Task: estimate the r2SCAN result for interstitial H (charge 0; as H on metal; nearest metals Zn at 1.7 Å, Zn at 1.8 Å, In at 3.0 Å, Zn at 3.1 Å and Ga at 3.5 Å) in low-density a-InGaZnO₄ (ρ = 5.24 g/cm³) (remark: not checked against measurements; a learned potential made the glass; the structure isn't a minimum in HSE06; this form is never the stable one in HSE06).
Answer: standard deviation σ of the entire In, Ga and H hyperfine pattern in ESR 14.7 mT, standard deviation of the complete electron paramagnetic resonance line shape from hyperfine coupling to all indium, gallium and hydrogen nuclei but the single largest contributor 6.9 mT and spin delocalization (participation ratio, fraction of the ~170-atom cell) 0.052